Computed values

CoNiO$_2$ [No. 10], +1.2% biaxial strain in the (001) plane by LDA -> distance from Co to its farthest first-shell neighbor 2.064 Å, perpendicular strain ε$_⊥$ along the (001) normal -1.041 %
HfSiO$_4$ [No. 166] by WC (remark: doubtful: it includes the strain energy of another functional's geometry) -> ΔH$_f$ -2.89 eV/atom [observed: HfSiO4 (hafnon (zircon structure), I41/amd): formation enthalpy = -2050.6 kJ/mol (298 K, drop solution calorimetry)]
CuCo$_2$Ni [No. 187] by PBEsol -> ω$_p$ ∥ c 5.541 eV, ρ × λ (directional average) 7.015 10⁻¹⁶ Ω m², basal-plane ρλ 6.249 10⁻¹⁶ Ω m², ρλ product along [001] 9.295 10⁻¹⁶ Ω m²
SnGe [P63mc], +2.4% uniaxial strain along [0001] by LDA (remark: without LO-TO splitting) -> highest phonon wavenumber at q = 0 (without LO–TO splitting) 238 cm⁻¹